Computed values

| Compound | Space group | Case | Theory | Remark | Result |
|---|---|---|---|---|---|
| gas-phase reaction Ru(C6H6) + C6H5OH → RuH(OC6H5)(C6H6) | - | second reactant: a molecular model of a phenolic hydroxyl; surface modeled: an oxidised carbon mask, or a resist | ωB97X-D3(BJ) (ωB97X-V for some structures) | another of the model's groups binds in the highest saddle, which may lie too low | activation entropy at 298 K and 1 bar (from separated reactants, triplet path) -166.8 J/(mol K); zero-point contribution to the activation enthalpy (from separated reactants, triplet path) -13.6 kJ/mol |
| aqueous conversion of [Zn(C4H5NO4)(H2O)3] (octahedral, singlet, ligand bound by 1 amine N and 2 carboxyl O) to [Zn(C4H5NO4)(H2O)2] (square pyramidal, singlet, ligand bound by 1 amine N and 2 carboxyl O) | - | balanced by liquid water; ligand, in any protonation state: L-aspartate | ωB97M-V/SMD//B3LYP-D4 with no outer waters | not checked against measurements | standard Gibbs energy change at 25 °C 7.9 kJ/mol |
| one adsorbed Rh atom at a B-type step (triangular microfacet) of Rh(111) with an alternating Rh–Ge step edge | - | - | RPBE | the same calculation in r2SCAN+rVV10 missed its lab check on barriers; the adatom is metastable, as it's lower once it enters or rearranges the surface; the added element's arrangement is assumed | hopping barrier on the upper terrace 0.172 eV; hopping barrier along the step's foot 0.692 eV; barrier for descending the step by a hop, from its upper edge 0.445 eV; Ehrlich-Schwoebel barrier by a hop (descent saddle less terrace saddle) 0.086 eV; barrier for descending the step by exchange, from its upper edge 0.084 eV; Ehrlich-Schwoebel barrier by exchange (descent saddle less terrace saddle) -0.276 eV |
| c-elemental silicon | - | substitutional Co, charge -1, spin 1, about Cs symmetry, nucleus: Co with 4 Si at 2.31 to 2.33 Å, part of the defect and with the most spin | PBEsol on HSE06 geometries | - | net spin on the atom (in its Voronoi cell) 1.016 electrons |
| phosphorus-doped SiGe (F-43m) with a dopant concentration of 3.7×10²⁰ atoms/cm³ (1.56% of the germanium replaced) | - | ordered alloy, periodic array of neutral dopants, at the undoped r2SCAN lattice, no spin-orbit coupling | LAK on r²SCAN geometries | not checked against measurements | Fermi level above the conduction band edge (undoped host with as many electrons in jellium) 0.145 eV |
| TiCl4 adsorbed on bare rutile GeO2(110) | - | coverage 0.93 per nm², intact | ωB97M-V//r²SCAN+rVV10 | not checked against measurements; partly dissociated, with a bond stretched by over 18%; depends on the slab's thickness; at best metastable, as a reacted form is lower in r2SCAN+rVV10 | adsorption energy (negative if bound) -1.54 eV |
| B adatom on Mo(110) precovered with 8.0 O atoms per nm² | - | 1.12 nm² cell | rev-vdW-DF2 | - | net Bader charge on the adsorbate -0.88 e; work function change on adsorption 0.25 eV; highest harmonic wavenumber of the adsorbate 819 cm-1 |
| beta-Si3N4 | P63/m | C migration by the interstitial mechanism, path: the lowest for long-range travel along one line, charge -2 | r2SCAN | not checked against measurements | lowest principal value of the saddle's elastic dipole less the ground state's orientation average (positive if it expands the crystal) -17.4 eV; middle principal value of the saddle's elastic dipole less the ground state's orientation average (positive if it expands the crystal) -1.9 eV; highest principal value of the saddle's elastic dipole less the ground state's orientation average (positive if it expands the crystal) 10.7 eV |
| free-standing wz-GaN(0001) (bulk space group P6_3mc, thickness of 6 cation layers) | - | 2×2 cell, with 3 × (F⁻ added on the positive face and H⁺ added on the negative face) per 35 Å² cell | r²SCAN+rVV10 | not checked against measurements | mean cation Bader charge in cation layer 1 (counted from the polarization's positive face) 1.76 e; mean cation Bader charge in cation layer 2 (counted from the polarization's positive face) 1.62 e; mean cation Bader charge in cation layer 3 (counted from the polarization's positive face) 1.62 e; mean cation Bader charge in cation layer 4 (counted from the polarization's positive face) 1.62 e; mean cation Bader charge in cation layer 5 (counted from the polarization's positive face) 1.62 e; mean cation Bader charge in cation layer 6 (counted from the polarization's positive face) 1.63 e |
| (Al, H) co-doped rutile TiO$_2$ (1 Ti-site Al and 1 interstitial H in 8 f.u.) | - | lowest arrangement found, (110) film at +2% biaxial strain, space group P1 | HSE06 on r²SCAN+rVV10 geometries | not checked against measurements | calculated band gap 3.7 eV |
| the reaction CH2CH* → C2H2* + H* on Ru/Si-terminated CsCl-type RuSi(110) | - | - | r²SCAN+rVV10//rev-vdW-DF2 | the same calculation in rev-vdW-DF2 missed its lab check | activation barrier from the adsorbed reactant 0.93 eV |
| removal of one fluorine atom from an isolated C$_6$F$_{14}$ molecule to leave CF$_3$CF$_2$CF$_2$CF$_2$CF$_2$CF$_2$ | - | parent molecule: perfluorohexane | PBE0-D3(BJ)//ωB97X-D3(BJ) | not checked against measurements | bond dissociation energy at 0 K 5.10 eV |
| IGZO | R3m | Sn-for-Ga substitution, ordered model, charge +1, no free-carrier scattering, 1e20 defects/cm³, averaged over directions | HSE06 (partly with r²SCAN force constants) + T-matrix and Boltzmann transport | the same calculation in r2SCAN missed its lab check on dopants that give free carriers; the real, disordered material conducts heat much less well | lattice thermal conductivity at 300 K (with only the defect's mass change) 24.5 W/(m K) |
| aqueous [Y(C6H5O7)(H2O)5] | - | dodecahedral, singlet, ligand bound by 1 alcohol OH and 2 carboxyl O, protonated at coordinated alcohol O; ligand, in any protonation state: citrate | ωB97M-V/SMD//B3LYP-D4 with 12 explicit outer waters | - | total intrinsic atomic orbital charge on the outer waters 0.20 e |
| amorphous In-Ga-Zn oxide (In:Ga:Zn = 3:1:1) | - | O atom (bonded to 2 In and 1 Ga; 2.62 Å from the defect) at interstitial H (charge -1; as H on metal; nearest metals In at 1.8 Å, In at 2.2 Å, Ga at 2.6 Å, In at 2.8 Å and In at 3.4 Å) | r2SCAN | such values missed their lab check; a learned potential made the glass; usually not the lowest form at this charge; includes a lasting rearrangement of the glass | quadrupole coupling C_Q of ¹⁷O 5.49 MHz; field-gradient asymmetry η 0.43 |
| N substituting for O together with added H near the amorphous SiO$_2$/amorphous InGaZnO$_4$ interface (structural model 2) | - | 1.5 Å into the amorphous InGaZnO4 from interface 1 | TASK | one site in one model; the glass itself may hold the carrier; the passivant doesn't stay bonded at the defect; a nearby site is lower; a lower state of another sort isn't counted; includes a wider rearrangement of the stack; an unsure charge correction; its depth differs with its charge; the same calculation in HSE06 missed its lab check | transition level above valence band of amorphous InGaZnO4 (+4/0) 0.49 eV |
| La_i in a-SiCN:H ([H] = 39 at.%) | - | mean over cells' lowest sites | r²SCAN+rVV10 on r²SCAN geometries | not checked against measurements; the glass is a bond-switching model | transition level above valence band (+3/+1) 0.48 eV; transition level above valence band (+1/0) 2.61 eV |
| thermal ALD of CoSi on Co/Si-terminated CoSi(100) from Co(acac)2, then Si2H6 | - | doses: 10 Pa for 2 s then 100 Pa for 10 s, with 5 s purges, acac: acetylacetonate | a mean-field microkinetic model on RPBE//rev-vdW-DF2 (worse than guessing on published processes) | this model missed its lab check; growth from the precursor alone may be false; the model has no sink for the precursor's carbon, so any that stays limits growth; no growth of CoSi; that may be false, as this functional puts deposition too far uphill | net Co growth per cycle (100 °C) 0.00 atoms/nm²; net Si growth per cycle (100 °C) 0.00 atoms/nm²; net Co growth per cycle (200 °C) 0.00 atoms/nm²; net Si growth per cycle (200 °C) 0.00 atoms/nm²; net Co growth per cycle (300 °C) 0.00 atoms/nm²; net Si growth per cycle (300 °C) 0.00 atoms/nm² |
| HI* + * → H* + I* on Al-terminated θ-CuAl$_2$(001), with * a surface site | - | - | rev-vdW-DF2 | this method missed its lab check | activation barrier from the adsorbed reactant 0.05 eV; energy of the transition state relative to the gas-phase reactant -0.28 eV |
| cobalt metal | Fm$\bar{3}$m | freestanding 0.59-nm-diameter nanowire oriented along the [100] direction, 9 atoms per repeat | RPBE on rescaled PBEsol geometries | - | largest atomic magnetic moment 2.00 μB; lowest atomic magnetic moment (negative if opposed to the largest) 1.70 μB; net sum of the atomic magnetic moments (per 9-atom cell) 17.18 μB |
| pair of neutral Br and Cs atoms in vacuum | - | lowest electronic state found, spin-unrestricted | scalar-relativistic CCSD(T) | unlike r2SCAN's | net number of unpaired spins (1.4 Å apart) 0.00 |
| α-quartz SiO2(0001) with 9.7 geminal silanols per nm² | - | C atom (in CH2O; bonded to 2 H and O, and to O of the surface) of reacted HCHO (turned into CH3O2 (with OH from the slab, on Si)), coverage 0.70 per nm² | PBEsol ΔSCF on r²SCAN+rVV10 geometries | not checked against measurements; other products may be lower | core-level C 1s binding-energy shift (relative to C bonded to 2 H and O in gaseous HCHO) -0.86 eV |
| clean Ge(100)-p(2×2) with buckled dimers | - | reaction GeCl4 → GeCl3* + Cl*, 1.28 nm² cell | rev-vdW-DF2//r²SCAN+rVV10 | not checked against measurements | reaction energy (from the separated reactants to the adsorbed products) -2.29 eV |
| pair of neutral Mg and Sn atoms in vacuum | - | lowest electronic state found, head-on collision, by centre-of-mass energy | scalar-relativistic CCSD(T) | not checked against measurements; less sure, as one determinant describes the pair poorly | distance of closest approach (at 300 eV) 0.771 Å |